Compound  Symmetry  Method  Bulk modulus K [GPa]
Hf2ZrBaO7  C2  SevenNet-0 (machine-learned potential)  124